Computed values

Compound  Symmetry  System  Method  Result  lab value
LaFe2Ge2  #139  -  DFT (PBEsol)  lattice parameter along the a axis 4.090 Å; unit-cell edge length c 10.03 Å; crystallographic density Dx 7.838 g/cc; average nearest-neighbour interatomic distance 2.505 Å; shortest interatomic distance 2.328 Å  a = 4.11, c = 10.581 Å (CeAl2Ga2 type)
rock salt AlAs  #225  -  DFT (PBE)  lattice parameter along the a axis 5.308 Å; crystallographic density Dx 4.527 g/cc; average nearest-neighbour interatomic distance 2.654 Å; mean separation ⟨d⟩ between aluminum and its 6 closest neighbors 2.654 Å  AlAs (cubic, F-43m): density = 3.76 g/cm³ (300 K)
ordered PtNiGe0.5Si1.5  #99  Co_Si (next to 4 Ge, 5 Ni and 1 Pt), under -2% of biaxial strain in the (001) plane, 1 in 12  DFT (PBE)  lattice parameter along the a axis 3.291 Å; unit-cell edge length c 10.05 Å; average of the 10 shortest interatomic distances from the doping site 2.624 Å; per-atom volume change ΔV/V0 0.490 %  -
ZrNF  #216  -  DFT (PBEsol)  lattice parameter along the a axis 5.150 Å; crystallographic density Dx 6.042 g/cc; average nearest-neighbour interatomic distance 2.230 Å; shortest interatomic distance 2.230 Å  -